Q: What does r2SCAN+rVV10 give for the etch step (*CH2)Si(CH3)3 + HF(g) + NH3(g) → *CH3 + NH3(g) + SiF(CH3)3(g) (HF breaking the last Si-C back bond, with NH3 as the proton's relay) on α-cristobalite SiO2(101) with 4.9 single silanols per nm² (1.63 nm² cell) (remark: the saddle covers only part of the step)?
A: The dipole change Δμ per cell along the outward surface normal (TS minus starting surface) is 0.00 e Å.

Task: estimate the r2SCAN+rVV10 result for formerly bare ZrN(100) after exchanging 1.2 N per nm² for O at 2 O per N (0.84 nm² cell).
Answer: mean net atomic charge (Bader) before modification, surface Zr that gains 1 added O neighbors 1.97 e, average Bader charge on surface Zr atoms with 1 added O, after surface modification 2.03 e, average initial length of the Zr–N back bonds left unbroken by the modification, for surface Zr atoms that bond to 1 added O 2.271 Å and ⟨d(Zr–N)⟩ of the intact back bonds after modification for surface Zr bonded to 1 of the added O atoms 2.249 Å